First-principles data

Calculations on a free-standing 2D crystal of S3 Se2 Sn3 Te1 with DFT-PBE (remark: doubtful: the cell and its end members may not have kept one structure) yield a mixing enthalpy ΔH_mix with respect to SnSSe and SnSTe in the same 2D structure of -2.489 meV per atom.
With DFT (LDA), we obtain for a sheet of Sn2S2TeSe (remark: doubtful: it includes the strain energy of another functional's geometry) a mixing enthalpy ΔH_mix with respect to SnSSe and SnSTe in the same 2D structure of 2.956 meV per atom.